{"formula": "bare W(110)", "case": "MoCl5 adsorbed on a full inhibitor layer of benzaldehyde (bound by benzaldehyde → C7H5O* + ½ H2; 2.0 per nm²), 1.48 nm² cell", "xc": "optB88-vdW//r2SCAN+rVV10", "remark": "not checked against measurements", "molecular adsorption energy (negative if bound) [eV]": -1.92}
{"formula": "OH-terminated amorphous SiO2 (4.1 OH nm⁻²)", "case": "(2,4-dimethylpentadienyl)(ethylcyclopentadienyl)ruthenium adsorbed on a full inhibitor layer of bis(dimethylamino)dimethylsilane (bound by SiMe2(NMe2)2 + H* → SiC4H12N* + C2H7N; 2.1 per nm²), 1.45 nm² supercell", "xc": "ωB97M-V//r2SCAN+rVV10", "remark": "not checked against measurements; one patch of a glass that a learned potential made; the slab has a lower form", "molecular adsorption energy (negative if bound) [eV]": -0.92}
{"formula": "OH-terminated amorphous Al2O3 (7.2 OH nm⁻²)", "case": "bis(tert-butylimido)bis(dimethylamido)molybdenum adsorbed on a full inhibitor layer of butylphosphonic acid (bound by BuPO3H2 + OH* → PC4H10O3* + H2O; 5.4 per nm²), 1.11 nm² supercell", "xc": "r2SCAN+rVV10", "remark": "not checked against measurements; crowded by its periodic images; one patch of a glass that a learned potential made; the reference layer relaxed to a lower form; the slab has a lower form", "molecular adsorption energy (negative if bound) [eV]": -0.79}
{"formula": "clean (0001) facet of Co", "case": "MoO2Cl2 adsorbed on a full inhibitor layer of 3-hexyne (bound by hexyne → C6H9* + ½ H2; 3.4 per nm²), 1.47 nm² supercell", "xc": "r2SCAN+rVV10", "remark": "not checked against measurements", "molecular adsorption energy (negative if bound) [eV]": -0.84}
{"formula": "amorphous Si3N4 with 4.3 NH2 and 4.3 NH per nm²", "case": "HfCl4 adsorbed on a full inhibitor layer of pivalic acid (bound by tBuCOOH + NH2* → C5H9O2* + NH3; 3.4 per nm²), less one molecule per cell,, 1.16 nm² cell", "xc": "HSE06-D3(BJ)//r2SCAN+rVV10", "remark": "not checked against measurements; one patch of a glass that a learned potential made; the slab has a lower form", "molecular adsorption energy (negative if bound) [eV]": -1.48}
{"formula": "bare Ru(0001)", "case": "pentakis(dimethylamido)tantalum adsorbed on a full inhibitor layer of acetic acid (bound by AcOH → C2H3O2* + ½ H2; 7.6 per nm²), less one molecule per cell,, 1.57 nm² cell", "xc": "r2SCAN+rVV10", "remark": "not checked against measurements", "molecular adsorption energy (negative if bound) [eV]": -0.62}
{"formula": "clean (110) facet of Mo", "case": "bis(2,4-dimethylpentadienyl)ruthenium adsorbed, 1.12 nm² supercell", "xc": "RPBE//r2SCAN+rVV10", "remark": "not checked against measurements; the adsorbed molecule has a nearly broken bond", "molecular adsorption energy (negative if bound) [eV]": -0.90}
{"formula": "OH-terminated amorphous HfO2 (6.7 OH nm⁻²)", "case": "H2O adsorbed on a full inhibitor layer of benzenethiol (bound by PhSH + OH* → C6H5S* + H2O; 4.2 per nm²), 1.19 nm² supercell", "xc": "rev-vdW-DF2//r2SCAN+rVV10", "remark": "r2SCAN+rVV10 missed its lab check on layers' densities and losses; one patch of a glass that a learned potential made", "molecular adsorption energy (negative if bound) [eV]": -0.97}
{"formula": "bare Cu(111)", "case": "MoO2Cl2 adsorbed on a full inhibitor layer of acetylacetone (enol) (bound by Hacac → C5H7O2* + ½ H2; 2.7 per nm²), 1.48 nm² cell", "xc": "r2SCAN+rVV10", "remark": "not checked against measurements; the adsorbed precursor is ionized, so this holds only at about one per cell", "molecular adsorption energy (negative if bound) [eV]": -0.73}
{"formula": "model Ru native oxide: disordered RuO2 overlayer on Ru(0001), 3.8 OH per nm²", "case": "HfCl4 adsorbed, 1.57 nm² supercell", "xc": "r2SCAN+rVV10", "remark": "not checked against measurements; includes a change of the surface's moments; one patch of a glass that a learned potential made", "molecular adsorption energy (negative if bound) [eV]": -2.47}
{"formula": "Cu2O(100) with 5.6 bridging OH per nm² (a model of copper's native oxide)", "case": "dicarbonyl(cyclopentadienyl)(ethyl)ruthenium adsorbed, 1.43 nm² cell", "xc": "optB88-vdW//r2SCAN+rVV10", "remark": "not checked against measurements", "molecular adsorption energy (negative if bound) [eV]": -0.86}
{"formula": "bare TiN(100)", "case": "bis(ethylbenzene)molybdenum adsorbed on a full inhibitor layer of ethanol (bound by EtOH → C2H5O* + ½ H2; 6.7 per nm²), less one molecule per cell,, 1.78 nm² cell", "xc": "optB88-vdW//r2SCAN+rVV10", "remark": "not checked against measurements", "molecular adsorption energy (negative if bound) [eV]": -1.08}
{"formula": "clean (100) surface of Si0.5Ge0.5 with p(2×2) ordering of buckled dimers", "case": "GeCl4 adsorbed, 1.22 nm² supercell", "xc": "HSE06-D3(BJ)//r2SCAN+rVV10", "remark": "not checked against measurements; one random arrangement of the alloy", "molecular adsorption energy (negative if bound) [eV]": -0.68}
{"formula": "hydroxylated m-ZrO2(-111), bridging OH coverage 4.5 nm⁻²", "case": "tetrakis(dimethylamido)hafnium adsorbed, 1.33 nm² supercell", "xc": "r2SCAN+rVV10", "remark": "not checked against measurements; includes a rearrangement of the surface", "molecular adsorption energy (negative if bound) [eV]": -2.99}